{"compound": "BeV5Nb2SiB4(103) surface", "space_group": "P4/mcc, No. 124", "method": "r2SCAN", "surface energy [J/m²]": 3.05}
{"compound": "TlKBr4(111) surface", "space_group": "Pnna, No. 52", "method": "r2SCAN+rVV10", "surface energy [J/m²]": 0.19}
{"compound": "AlMn2AgTe4(11-3) surface", "space_group": "C2, No. 5", "method": "r2SCAN+rVV10", "remark": "may be polar", "surface energy [J/m²]": 0.50}
{"compound": "CaFeSnP3O12(11-20) surface", "space_group": "R3c, No. 161", "method": "r2SCAN+U", "surface energy [J/m²]": 1.39}
{"compound": "Li12La3As7", "space_group": "P1", "system": "(110) surface", "method": "r2SCAN", "surface energy [J/m²]": 0.65}
{"compound": "VCu4Se4(311) surface", "space_group": "P-43m, No. 215", "method": "r2SCAN", "surface energy [J/m²]": 0.44}
{"compound": "Nb3ScB8(10-11) surface", "space_group": "P6/mmm, No. 191", "method": "r2SCAN", "surface energy [J/m²]": 2.93}
{"compound": "cubic sodium selenoantimonate(310) surface", "method": "r2SCAN+rVV10", "surface energy [J/m²]": 0.45}
{"compound": "BeOsSi(210) surface", "space_group": "Pnma, No. 62", "method": "r2SCAN", "surface energy [J/m²]": 2.36}
{"compound": "KFeTe2", "space_group": "I-42d", "system": "(110) surface", "method": "r2SCAN+rVV10", "surface energy [J/m²]": 0.29}
{"compound": "SnZn2Te4(101) surface", "space_group": "Pmn21, No. 31", "method": "r2SCAN+rVV10", "surface energy [J/m²]": 0.39}
{"compound": "AlMnO2(01-12) surface", "space_group": "R-3m, No. 166", "method": "r2SCAN", "surface energy [J/m²]": 1.40}